Computed values

At the LAK level, O on N's site in a stack of monoclinic HfO2(010) between TiN(001) electrodes (4.2 Å inside the electrode from interface 2, at a site bonded to 6 Ti, 9.4×10¹³ per cm²) (remark: one site in one model) shows a Bader partial charge of O of -1.48 e.